α-cristobalite SiO₂(101) surface with 4.9 single silanols/nm², etch step (*O)3SiF + CHF3(g) → (*O)2SiF2 + *OCHF2 (CHF3 breaking the Si-O back bond), in-plane cell area of 1.63 nm² by r2SCAN+rVV10 (remark: charges from the smooth valence density) → total Bader charge of the gas-derived atoms at the transition state -0.07 e, overall Bader (AIM) charge on the atoms of gas-phase origin with the products adsorbed on the surface -0.26 e